formula; case; theory; remark; result
aqueous cleavage of the Si-F bond of Si(OSiH3)2(OH)-F (a cluster model of fluorinated SiO2) by OH⁻; 3 added explicit waters, c(etchant) = 1 mol/L, associative path instead of the lowest path located; PBE0-D3(BJ)/SMD//B3LYP-D4; this method missed its lab check; activation free energy at 25 °C (largest rise from the reactants or any earlier minimum) 70.4 kJ/mol
reaction of Si(OH)3-NH2 (SiN cluster model) with liquid water to break the Si-N bond; neat H₂O, 6 added explicit H₂O, associative route other than the lowest-lying one located; r2SCAN-D4/SMD//B3LYP-D4; "this method missed its lab check; ωB97M-V's Si-N barriers are far below those from measured etch rates"; activation free energy at 25 °C (largest rise from the reactants or any earlier minimum) 34.5 kJ/mol
the aqueous cleavage of the Si-O bond of Si(OSi(OH)3)(OH)2-OSi(OH)3 (a cluster model of SiO2) by OH⁻; 3 further explicit waters, etchant at 1 mol/L, associative path; ωB97M-V/C-PCM//B3LYP-D4; this method missed its lab check; "activation free energy at 25 °C (largest rise from the reactants or any earlier minimum) 49.4 kJ/mol; log10 of the per-bond transition state theory rate in s⁻¹ at 25 °C in 1 M etchant 4.1"
HF-mediated Ge–O bond scission in the GeO2 model cluster Ge(OH)2F-OGe(OH)3 in water; 3 added explicit waters, c(etchant) = 1 mol/L, associative path instead of the lowest path located; ωB97M-V/SMD//B3LYP-D4; this method missed its lab check; activation free energy at 25 °C (largest rise from the reactants or any earlier minimum) 24.9 kJ/mol
aqueous cleavage of the Si-N bond of Si(NH2)3-N(SiH3)2 (a cluster model of silicon nitride) by NH2OH (by its O); 3 additional explicit H₂O, etchant at 1 mol L⁻¹, associative reaction path; ωB97M-V/SMD//B3LYP-D4; "this method missed its lab check; ωB97M-V's Si-N barriers are far below those from measured etch rates"; "activation free energy at 25 °C (largest rise from the reactants or any earlier minimum) 71.5 kJ/mol; log10 of the per-bond transition state theory rate in s⁻¹ at 25 °C in 1 M etchant 0.3; log_10 of the per-bond second-order Eyring rate constant (M⁻¹ s⁻¹) at 25 °C in the dilute limit 0.3"
aqueous cleavage of the Si-C bond of SiF-CH2 at a corner of the cage Si4(CH2)6, whose other corners bear H (a cluster model of SiC) by acid hydrolysis with H3O⁺; 1 M etchant, +3 explicit H2O, direct reaction, no adduct formed; ωB97M-V/SMD//B3LYP-D4; "this method missed its lab check; probably too high, as the hydronium must stay beside the bond"; "activation free energy at 25 °C (largest rise from the reactants or any earlier minimum) 179.0 kJ/mol; log10 of the per-bond transition state theory rate in s⁻¹ at 25 °C in 1 M etchant -18.6; log_10 of the per-bond second-order Eyring rate constant (M⁻¹ s⁻¹) at 25 °C in the dilute limit -18.6"
oxidation by aqueous H2O2 of the Si-Si bond at a (100)-like Si(OH)F-Si edge site of the H-terminated Si10 cage model of silicon; extra explicit H2O: 3, etchant: 1 mol/L, reaction type: multistep oxidation; r2SCAN-D4/SMD//B3LYP-D4; this method missed its lab check; "activation free energy at 25 °C (largest rise from the reactants or any earlier minimum) 35.6 kJ/mol; log10 of the per-bond transition state theory rate in s⁻¹ at 25 °C in 1 M etchant 6.6"
the aqueous cleavage of the Si-Cl bond of SiCl3-Cl by F⁻; 3 further explicit waters, etchant at 1 mol/L, associative path; ωB97M-V/SMD//B3LYP-D4; "this method missed its lab check; rough, as its top isn't a saddle"; "activation free energy at 25 °C (largest rise from the reactants or any earlier minimum) 39.5 kJ/mol; log10 of the per-bond transition state theory rate in s⁻¹ at 25 °C in 1 M etchant 5.9"
hydrolytic Si–N scission mediated by aqueous H2SO4 in a Si(OH)3-N(SiH3)2 cluster representing silicon nitride; extra explicit H2O: 3, etchant: 1 mol/L, preassociated, mechanism: associative; r2SCAN-D4/SMD//B3LYP-D4; "this method missed its lab check; ωB97M-V's Si-N barriers are far below those from measured etch rates"; "activation free energy at 25 °C (largest rise from the reactants or any earlier minimum) 51.4 kJ/mol; log10 of the Eyring rate constant per bond (s⁻¹) at 25 °C and 1 M preassociated etchant 3.8"
aqueous cleavage of the Si-H bond of Si(AsH2)(SiH3)(OH)-H (a cluster model of silicon with arsenic) by OH⁻; 3 additional explicit H₂O, etchant at 1 mol L⁻¹, associative reaction path; LC-ωPBE-D3(BJ)/SMD//B3LYP-D4; this method missed its lab check; "activation free energy at 25 °C (largest rise from the reactants or any earlier minimum) 61.6 kJ/mol; log10 of the per-bond transition state theory rate in s⁻¹ at 25 °C in 1 M etchant 2.0"
H3O⁺-mediated acid hydrolysis of SiCl3-Cl at the silicon–chlorine bond in aqueous media; 3 additional explicit H₂O, etchant at 1 mol L⁻¹, associative reaction path; r2SCAN-D4/SMD//B3LYP-D4; "this method missed its lab check; probably too high, as the hydronium must stay beside the bond"; "activation free energy at 25 °C (largest rise from the reactants or any earlier minimum) 80.3 kJ/mol; log10 of the per-bond transition state theory rate in s⁻¹ at 25 °C in 1 M etchant -1.3"
Si-C cleavage by HF(aq) in Si(OH)3-CH2SiH3 (cluster model for SiC or SiCO); no further explicit waters, etchant at 1 mol/L, a second alternative to the lowest path found, dissociative path; LC-ωPBE-D3(BJ)/SMD//B3LYP-D4; this method missed its lab check; activation free energy at 25 °C (largest rise from the reactants or any earlier minimum) 160.8 kJ/mol
the aqueous oxidation of the Si-Si bond of Si(SiH3)2(OH)-SiH3 (a cluster model of silicon) by H2O2; 1 further explicit water, etchant at 1 mol/L, multistep oxidation; ωB97M-V/SMD//B3LYP-D4; this method missed its lab check; "activation free energy at 25 °C (largest rise from the reactants or any earlier minimum) 123.0 kJ/mol; log10 of the per-bond transition state theory rate in s⁻¹ at 25 °C in 1 M etchant -8.8; log_10 of the per-bond second-order Eyring rate constant (M⁻¹ s⁻¹) at 25 °C in the dilute limit -8.8"
oxidation of the Ge–Ge bond in the germanium cluster model Ge(OH)3–GeH3 by HO2⁻ in aqueous solution; extra explicit H2O: 3, etchant: 1 mol/L, reaction type: multistep oxidation; LC-ωPBE-D3(BJ)/SMD//B3LYP-D4; "this method missed its lab check; ωB97M-V's barriers for Ge and SiGe are far above those from measured etch rates"; "activation free energy at 25 °C (largest rise from the reactants or any earlier minimum) 101.8 kJ/mol; log10 of the per-bond transition state theory rate in s⁻¹ at 25 °C in 1 M etchant -5.0"
aqueous cleavage of the Si-H bond of Si(OSiH3)3-H (a cluster model of silicon's native oxide) by water (helped by HF); 3 additional explicit H₂O, etchant at 1 mol L⁻¹, associative reaction path; r2SCAN-D4/SMD//B3LYP-D4; this method missed its lab check; "activation free energy at 25 °C (largest rise from the reactants or any earlier minimum) 95.0 kJ/mol; log10 of the per-bond transition state theory rate in s⁻¹ at 25 °C in 1 M etchant -3.8"
aqueous cleavage of the Si-O bond of Si(OPO(OH)2)(OSiH3)2-OSiH3 (a cluster model of SiO2) by HF with H3O⁺; extra explicit H2O: 3, etchant: 1 mol/L, preassociated, mechanism: associative; LC-ωPBE-D3(BJ)/SMD//B3LYP-D4; this method missed its lab check; "activation free energy at 25 °C (largest rise from the reactants or any earlier minimum) 49.3 kJ/mol; log10 of the Eyring rate constant per bond (s⁻¹) at 25 °C and 1 M preassociated etchant 4.2"
the aqueous cleavage of the Si-N bond of Si(NH2)2F-NHSiH3 (a cluster model of silicon nitride) by HF; 4 further explicit waters, etchant at 1 mol/L, associative path; ωB97M-V/SMD//B3LYP-D4; "this method missed its lab check; probably overstates the barrier, as another protonated group would leave first; ωB97M-V's Si-N barriers are far below those from measured etch rates"; "activation free energy at 25 °C (largest rise from the reactants or any earlier minimum) 56.0 kJ/mol; log10 of the per-bond transition state theory rate in s⁻¹ at 25 °C in 1 M etchant 3.0"
the aqueous cleavage of the Zr-O bond of ZrF3-OZr(OH)3 (a cluster model of ZrO2) by HF; 3 further explicit waters, etchant at 1 mol/L, a path on which the metal first binds the new group; r2SCAN-D4/SMD//B3LYP-D4; "this method missed its lab check; another path, with a much lower barrier, may be taken instead; the metal has fewer neighbors than in many solids, so may react far more easily than its film; the metal may hold too few waters; ωB97M-V's barriers on metals are below measured ones; forms with a further bridge, which can be much lower, were left out"; "activation free energy at 25 °C (largest rise from the reactants or any earlier minimum) 51.5 kJ/mol; log10 of the per-bond transition state theory rate in s⁻¹ at 25 °C in 1 M etchant 3.8"
the aqueous cleavage of the Sn-O bond of Sn(OH)3-OSn(OH)3 (a cluster model of SnO2) by F⁻; 4 further explicit waters, etchant at 1 mol/L, a path on which the metal first binds the new group; ωB97M-V/SMD//B3LYP-D4; "this method missed its lab check; the metal has fewer neighbors than in many solids, so may react far more easily than its film; the metal may hold too few waters; ωB97M-V's barriers on metals are below measured ones; forms with a further bridge, which can be much lower, were left out"; "activation free energy at 25 °C (largest rise from the reactants or any earlier minimum) 48.8 kJ/mol; log10 of the per-bond transition state theory rate in s⁻¹ at 25 °C in 1 M etchant 4.2"
Si-O hydrolysis aided by F⁻ (aqueous, SiO2 modeled as the cluster Si(OSiH3)(OH)2-OSiH3); 3 additional explicit H₂O, etchant at 1 mol L⁻¹, associative reaction path; r2SCAN-D4/SMD//B3LYP-D4; this method missed its lab check; "activation free energy at 25 °C (largest rise from the reactants or any earlier minimum) 63.4 kJ/mol; log10 of the per-bond transition state theory rate in s⁻¹ at 25 °C in 1 M etchant 1.7"
Si-O bond cleavage in Si(OH)2F-OH by HF in aqueous solution; 3 additional explicit H₂O, etchant at 1 mol L⁻¹, associative reaction path; LC-ωPBE-D3(BJ)/SMD//B3LYP-D4; this method missed its lab check; "activation free energy at 25 °C (largest rise from the reactants or any earlier minimum) 40.8 kJ/mol; log10 of the per-bond transition state theory rate in s⁻¹ at 25 °C in 1 M etchant 5.6"
hydrolysis of Si(OSiH3)F2–OSiH3 (a cluster mimicking SiO2) at the Si–O bond promoted by HF(aq); microsolvated by 3 additional waters, etchant at 1 mol L⁻¹, second alternative to the lowest-energy path found, associative mechanism; LC-ωPBE-D3(BJ)/SMD//B3LYP-D4; this method missed its lab check; activation free energy at 25 °C (largest rise from the reactants or any earlier minimum) 64.0 kJ/mol
cleavage of the Si–Si bond in the Si cluster model Si(SiH3)(OH)F-SiH3 by HF in water; 3 additional explicit H₂O, etchant at 1 mol L⁻¹, associative reaction path; DLPNO-CCSD(T)/CBS//B3LYP-D4 plus ωB97M-V/SMD solvation; this method missed its lab check; "activation free energy at 25 °C (largest rise from the reactants or any earlier minimum) 89.5 kJ/mol; log10 of the per-bond transition state theory rate in s⁻¹ at 25 °C in 1 M etchant -2.9"
Ge-Ge bond breaking by NH3 in aqueous germanium etching (cluster model GeH2(GeH3)-GeH3); 1 M etchant, +3 explicit H2O, direct reaction, no adduct formed; LC-ωPBE-D3(BJ)/SMD//B3LYP-D4; "this method missed its lab check; ωB97M-V's barriers for Ge and SiGe are far above those from measured etch rates"; "activation free energy at 25 °C (largest rise from the reactants or any earlier minimum) 162.4 kJ/mol; log10 of the per-bond transition state theory rate in s⁻¹ at 25 °C in 1 M etchant -15.7"